With rev-vdW-DF2, we obtain for an ordered monolayer of the carboxylic acid C13H26O2 (R-COOH → RCOO* + H*, R = dodecyl, H* on a surface anion) on bare AlN(10-10) (4.32 molecules per nm², 2 per cell) (remark: this kind of calculation missed its lab check; such tilts were far too large) an average tilt of the tails away from the perpendicular to the surface of 37.5 degrees.